Simulation summary

DFT (r2SCAN) run on O-deficient site (V_O) with added F close to the a-Al2O3/a-InGaZnO4 interface, 1.2 Å into the amorphous Al2O3 from interface 1 (remark: one site in one model; includes a wider rearrangement of the stack; a lower structure may be missing; not checked against measurements) finished: binding energy of F relative to interstitial F at 4.2 Å into the amorphous Al2O3, positive for bound, EF at the a-InGaZnO4 VBM = 0.66 eV, E_bind (> 0 if bound) relative to interstitial F 4.2 Å into amorphous Al2O3, EF at mid-gap (a-InGaZnO4) = 0.66 eV, binding energy of F relative to interstitial F at 4.2 Å into the amorphous Al2O3, positive for bound, EF at the a-InGaZnO4 CBM = 0.66 eV